[PBEsol ΔSCF on r²SCAN+rVV10 geometries] pristine GaAs (110) facet, surface As atom (bonded to 3 Ga, and to Ta of the adsorbate; 0.2 Å below the adsorbate-free surface's top heavy atom) beside intact adsorbed TaCl5, coverage 0.74 × 10¹⁴ cm⁻² (remark: its lab check passed, but had no case like this): As 3d5/2 chemical shift referenced to the substrate's own As 3d5/2 line = 0.13 eV
[HSE06 ΔSCF on r²SCAN geometries] CaF2 (space group No. 225), complex of an yttrium dopant on a calcium site and a sodium dopant on a calcium site (Y_Ca–Na_Ca), charge 0, atom: Na with 8 F at 2.37 to 2.52 Å, part of the defect (remark: such values missed their lab check, which had only other elements): Na 1s XPS chemical shift vs. Na on the Ca site (q = -1) = 0.51 eV
[r²SCAN+rVV10] bare (111)-oriented Ir, band of the symmetric Mo-O stretch of O bonded to Ir and Mo (one mode per cell) at the reacting site before the step MoO2Cl* → MoO2* + Cl* (earlier: MoO2Cl2 dissociates at its bond to Cl), computational cell 1.0 nm² in area (remark: not checked against measurements): surface-normal component of the infrared intensity per cell = 1.0 km/mol
[HSE06] β-Si3N4, silver dopant on a silicon site (Ag_Si), charge -2, spin 1/2, about Cs symmetry, nucleus: Si with 4 N at 1.67 to 1.74 Å, 3.06 Å from the atom with the most spin: integrated spin magnetization in the atom's Voronoi volume = 0.010 electrons, N_s↑ − N_s↓ in the atom's PAW sphere = -0.001 electrons, p-projected spin magnetization within the atom's PAW sphere = 0.001 electrons, integrated d spin density inside the atomic PAW sphere = 0.006 electrons
[r²SCAN+rVV10] hydroxylated α-Al2O3(0001), with 15.3 bridging OH per nm², reaction O-GaMe2* + H2O → O-GaMe(OH)* + CH4 (co-reactant's ligand exchange; following O-H* + GaMe3 → O-GaMe2* + CH4; the grafted Ga is bonded to one O and one OH of the surface), 1.37 nm² cell (remark: not checked against measurements; includes a rearrangement of the surface): E(pre-reaction complex) − E(surface) − E(gas-phase reactant) = -0.78 eV
[RPBE//rev-vdW-DF2] Si3H8* → SiH3SiH2SiH2* + H* step on a NiSi(111) slab with Ni/Si termination and 1.3 iPr-amd per nm² already adsorbed, 1.54 nm² cell, iPr-amd: N,N'-diisopropylacetamidinate (remark: getting through the layer probably has a higher barrier; the clean surface's cell may differ in width): coverage-induced shift of the transition-state energy from its clean-surface value, both relative to the gas phase = 0.60 eV
[rev-vdW-DF2] HCOOH/Ru(0001) precovered with dmbd at a density of 1.3 nm⁻², 1.59 nm² cell, dmbd: 2,3-dimethylbutadiene: closest O(ads)–Ru(surf) contact = 2.19 Å, longest intra-adsorbate O-C bond length = 1.31 Å, intramolecular C–H bond length of the adsorbed species = 1.10 Å, intramolecular O–H bond length of the adsorbed species = 1.03 Å
[ωB97X-D3(BJ)] WCl6 + GeH4 → WHCl5 + GeH3Cl (gas-phase ligand exchange): W-H distance (new bond, first product) = 1.65 Å, Mayer bond order of the new W-H bond in the first product = 0.87, Hirshfeld charge of W in the first product = 0.53 e, length of the newly formed Ge–Cl bond in the second product = 2.15 Å, BO_Mayer(Ge–Cl) of the new bond in product 2 = 1.01, Hirshfeld (stockholder) charge on the second product's Ge atom = 0.33 e
[TASK on r²SCAN geometries] AlSb (F-43m) with 6.25% of the Sb atoms replaced by Te (1.1×10²¹ cm⁻³), periodically repeated neutral impurity, at the pure host's r2SCAN+rVV10 lattice constants, SOC not included (remark: not checked against measurements; the sampled k-points may miss some valleys): Fermi level position above the CBM (pristine host, same electron density, compensating jellium) = 0.312 eV
[rev-vdW-DF2 on r²SCAN+rVV10 geometries] Al3O3N with an amorphous structure, reaction Al-N + NH3 → Al-NH2 + H-N of one molecule with one Al-N bond, at one 1.88 Å bond picked for a low transition state and for a low product, with the attacked Al bonded to 4 O and 1 N, and the leaving N to 4 Al at angles of 89°, 109° and 110° to the bond (remark: barely checked against measurements; a learned potential made the glass; other bonds change too; probably about 0.2 eV too low, to judge by coupled cluster on molecules; the search is unsure in glasses with a metal; the attacked bond doesn't fully break): relative TS energy ΔE_TS (w.r.t. the gas-phase reactant and guest-free glass) = 1.49 eV
[transition-state theory on PBEsol with r²SCAN+rVV10's prefactor] a single Ag adatom at an A step (with a square microfacet) of Al(111) (remark: the same calculation in r2SCAN+rVV10 missed its lab check on barriers): downhill hop rate across the step edge, per path, 25 °C = 6.6e+08 s⁻¹, downhill hop rate across the step edge, per path, 100 °C = 3.1e+09 s⁻¹, downhill hop rate across the step edge, per path, 250 °C = 1.9e+10 s⁻¹, downhill hop rate across the step edge, per path, 400 °C = 5e+10 s⁻¹
[r²SCAN ΔSCF] monoclinic ZrO2, complex of a titanium dopant on a zirconium site and a calcium dopant on a zirconium site (Ti_Zr–Ca_Zr), charge -2, atom: Ca with 7 O at 2.22 to 2.43 Å, part of the defect (remark: such values missed their lab check, which had only other elements): Ca 2p XPS chemical shift vs. Ca on the Zr site (q = -2) = 0.26 eV, initial-state component of the Ca 2p XPS chemical shift, referenced to calcium substituting for zirconium in the -2 charge state = 0.27 eV, final-state contribution to the Ca 2p core-level shift relative to Ca on the Zr site in charge state -2 = -0.01 eV